First-principles data

Crystal & Space group & Theory & R2SCAN gap without the coupling [eV] \\
\hline
C$_{9}$H$_{13}$Cl$_{3}$N$_{2}$O & P$\bar{1}$, #2 & r²SCAN & 3.40 \\
Mg$_{5}$I$_{2}$O$_{12}$ & P1, #1 & r²SCAN & 3.31 \\